At the r2SCAN+rVV10 level, Cs2SrHg2I6 (space group C2/m) shows a cell volume per atom of 46.3 Å³ per atom.

At the r2SCAN+rVV10 level, rhombohedral K4Dy3PuS8 (space group R-3m, rhombohedral) shows a cell volume per atom of 25.7 Å³ per atom.

According to DFT-r2SCAN, cubic ZrCu4Ga (space group F-43m, cubic) has a cell volume per atom of 13.7 Å³ per atom.

According to DFT-r2SCAN, tetragonal Mg5AgAu4 (space group P4/mmm, tetragonal) has a cell volume per atom of 17.6 Å³ per atom.